DFT results

Formula, Space group, Theory, Result, expt.
ZrFeCo₂, R3̄m, r2SCAN + spin-orbit coupling, magnetocrystalline anisotropy constant 0.10 MJ/m³; magnetic anisotropy ΔE 0.012 meV per magnetic atom, -
FeZn₂Ga, I4/mmm, r2SCAN + spin-orbit coupling, magnetocrystalline anisotropy constant 0.23 MJ/m³; magnetic anisotropy ΔE 0.075 meV per magnetic atom, -
MgFeRh₄Al₂, P4/mmm, r2SCAN + spin-orbit coupling, magnetocrystalline anisotropy constant -0.11 MJ/m³; magnetic anisotropy ΔE -0.073 meV per magnetic atom, -
Zr₂Co₂Zn₃, C2/m, r2SCAN + spin-orbit coupling, magnetocrystalline anisotropy constant 0.25 MJ/m³; magnetic anisotropy ΔE 0.084 meV per magnetic atom, -
FeCoGa₂, P4/mmm, r2SCAN + spin-orbit coupling, magnetocrystalline anisotropy constant 0.32 MJ/m³; magnetic anisotropy ΔE 0.095 meV per magnetic atom, -
Hf2CoNi6, C2/m, r2SCAN + spin-orbit coupling, magnetocrystalline anisotropy constant 0.22 MJ/m³; magnetic anisotropy ΔE 0.16 meV per magnetic atom; μ₀H_K 2.4 T; hardness parameter κ 2.25; theoretical maximum energy product 11 kJ/m³, -
Co₆GeB₂, Immm, r2SCAN + spin-orbit coupling, magnetocrystalline anisotropy constant 0.13 MJ/m³; magnetic anisotropy ΔE 0.012 meV per magnetic atom; μ₀H_K 0.33 T; hardness parameter κ 0.41; theoretical maximum energy product 173 kJ/m³, -
MnCo4Al3, Pmmm, r2SCAN + spin-orbit coupling, magnetocrystalline anisotropy constant 0.40 MJ/m³; magnetic anisotropy ΔE 0.046 meV per magnetic atom; μ₀H_K 1.7 T; hardness parameter κ 1.20; theoretical maximum energy product 70 kJ/m³, -
TiMn₅Al₄, P4/mmm, r2SCAN + spin-orbit coupling, magnetocrystalline anisotropy constant 0.017 MJ/m³; magnetic anisotropy ΔE 0.0031 meV per magnetic atom; μ₀H_K 0.037 T; hardness parameter κ 0.13; theoretical maximum energy product 34 kJ/m³, -
Li₅CrBr₄Cl₄, Cmmm, r2SCAN + spin-orbit coupling, magnetocrystalline anisotropy constant 0.077 MJ/m³; magnetic anisotropy ΔE 0.14 meV per magnetic atom, -
CrCo₅Ga₄, P4/mmm, r2SCAN + spin-orbit coupling, magnetocrystalline anisotropy constant 0.19 MJ/m³; magnetic anisotropy ΔE 0.034 meV per magnetic atom; μ₀H_K 1.1 T; hardness parameter κ 1.18; theoretical maximum energy product 34 kJ/m³, -
FeNi, Pmmn, r2SCAN + spin-orbit coupling, magnetocrystalline anisotropy constant 0.47 MJ/m³; magnetic anisotropy ΔE 0.033 meV per magnetic atom; μ₀H_K 0.65 T; hardness parameter κ 0.42; theoretical maximum energy product 610 kJ/m³, "FeNi (L1_0, P4/mmm): magnetic anisotropy constant 1.3 MJ/m³ (uniaxial Ku, partially ordered, order parameter 0.4)"
CoIr3, P-6m2, r2SCAN + spin-orbit coupling, magnetocrystalline anisotropy constant 3.13 MJ/m³; magnetic anisotropy ΔE 1.1 meV per magnetic atom, -
BaFe₂(P₂O₇)₂, P1̄, r2SCAN + spin-orbit coupling, magnetocrystalline anisotropy constant 0.017 MJ/m³; magnetic anisotropy ΔE 0.015 meV per magnetic atom, -
MnOF, P4₁2₁2, r2SCAN + spin-orbit coupling, magnetocrystalline anisotropy constant 0.019 MJ/m³; magnetic anisotropy ΔE 0.0039 meV per magnetic atom, -
ScVAu₄, P4/mmm, r2SCAN + spin-orbit coupling, magnetocrystalline anisotropy constant 0.16 MJ/m³; magnetic anisotropy ΔE 0.10 meV per magnetic atom, -
Fe₈Co₂Zn, C2/m, r2SCAN + spin-orbit coupling, magnetocrystalline anisotropy constant 0.10 MJ/m³; magnetic anisotropy ΔE 0.0084 meV per magnetic atom; μ₀H_K 0.12 T; hardness parameter κ 0.16; theoretical maximum energy product 198 kJ/m³, -
Mn₄CuGaC₂, P6̄m2, r2SCAN + spin-orbit coupling, magnetocrystalline anisotropy constant 0.24 MJ/m³; magnetic anisotropy ΔE 0.034 meV per magnetic atom, -
CoZn₃, I4/mmm, r2SCAN + spin-orbit coupling, magnetocrystalline anisotropy constant 0.11 MJ/m³; magnetic anisotropy ΔE 0.035 meV per magnetic atom, -
Y3Co7Zn2, R-3m, r2SCAN + spin-orbit coupling, magnetocrystalline anisotropy constant 0.22 MJ/m³; magnetic anisotropy ΔE 0.036 meV per magnetic atom; μ₀H_K 0.98 T; hardness parameter κ 0.92; theoretical maximum energy product 66 kJ/m³, -
La₂MgVN, P4/mmm, r2SCAN + spin-orbit coupling, magnetocrystalline anisotropy constant 0.31 MJ/m³; magnetic anisotropy ΔE 0.22 meV per magnetic atom, -
TaNiRhGa, I4̄m2, r2SCAN + spin-orbit coupling, magnetocrystalline anisotropy constant 0.52 MJ/m³; magnetic anisotropy ΔE 0.18 meV per magnetic atom; μ₀H_K 6.2 T; hardness parameter κ 3.84; theoretical maximum energy product 9 kJ/m³, -
Li₃GdSb₂, P3̄m1, r2SCAN + spin-orbit coupling, magnetocrystalline anisotropy constant 0.14 MJ/m³; magnetic anisotropy ΔE 0.11 meV per magnetic atom, -
LaMgCo₂Ge₂, P4mm, r2SCAN + spin-orbit coupling, magnetocrystalline anisotropy constant -0.069 MJ/m³; magnetic anisotropy ΔE -0.024 meV per magnetic atom, -
Co₃NiPt₁₂, P4/mmm, r2SCAN + spin-orbit coupling, magnetocrystalline anisotropy constant 0.73 MJ/m³; magnetic anisotropy ΔE 0.26 meV per magnetic atom; μ₀H_K 3.4 T; hardness parameter κ 1.74; theoretical maximum energy product 60 kJ/m³, -
Zr3VFe4, P4/mmm, r2SCAN + spin-orbit coupling, magnetocrystalline anisotropy constant -0.40 MJ/m³; magnetic anisotropy ΔE -0.064 meV per magnetic atom, -
V2Pd9Ag, P4/mmm, r2SCAN + spin-orbit coupling, magnetocrystalline anisotropy constant -0.017 MJ/m³; magnetic anisotropy ΔE -0.0096 meV per magnetic atom, -
Y₂ScVO₆, R3, r2SCAN + spin-orbit coupling, magnetocrystalline anisotropy constant -0.15 MJ/m³; magnetic anisotropy ΔE -0.11 meV per magnetic atom, -
V₅Fe₆Ga, Immm, r2SCAN + spin-orbit coupling, magnetocrystalline anisotropy constant 0.19 MJ/m³; μ₀H_K 1.0 T, -
LiMnF5, Pmmn, r2SCAN + spin-orbit coupling, magnetocrystalline anisotropy constant 0.0089 MJ/m³; magnetic anisotropy ΔE 0.0048 meV per magnetic atom, -
InGaIrO₆, P3̄1c, r2SCAN + spin-orbit coupling, magnetocrystalline anisotropy constant 11.7 MJ/m³; magnetic anisotropy ΔE 7.4 meV per magnetic atom, -
Ti₂VPd, Ama2, r2SCAN + spin-orbit coupling, magnetocrystalline anisotropy constant 0.30 MJ/m³; magnetic anisotropy ΔE 0.11 meV per magnetic atom, -